DFT results

formula	system	functional	remark	result
aqueous [Mn(NH2OH)(OH)(H2O)4]⁺	octahedral, sextet, ligand bound by 1 amine N, protonated at O on N; ligand, in any protonation state: hydroxylamine	B3LYP-D4/C-PCM with 12 explicit outer waters	-	average bond distance between Mn and the amine N of the ligand 2.327 Å; mean Mn–OH bond distance 2.114 Å; ⟨r(Mn–OH2)⟩ 2.253 Å; H-bond count with outer waters (solute as donor) 8; hydrogen-bond number N_HB (donor: outer waters, acceptor: solute) 6
[Mn(C2H8N2)(H2O)4]²⁺(aq)	octahedral, sextet, ligand bound by 2 amine N; ligand, in any protonation state: ethylenediamine	B3LYP-D4/C-PCM with 12 explicit outer waters	a structure keeps a stray imaginary mode	average bond distance between Mn and the amine N of the ligand 2.266 Å; ⟨r(Mn–OH2)⟩ 2.243 Å; H-bond count with outer waters (solute as donor) 10; hydrogen-bond number N_HB (donor: outer waters, acceptor: solute) 4